Within r²SCAN+rVV10, a surface Ru atom (bonded to 9 Ru, and to Br of the adsorbate; level with the adsorbate-free surface's top heavy atom; one of 9 alike) beside reacted SiBr4 (split into BrSi (on Ru) and 3 × Br (on Ru)) on adsorbate-free Ru (0001) facet (coverage 0.99 per nm²) (remark: other products may be lower) is found to have a Ru-Ru bond length (min) of 2.57 Å, a maximum bond distance r_max(Ru–Ru) of 2.74 Å and a bond length between surface Ru and adsorbate Br of 2.59 Å.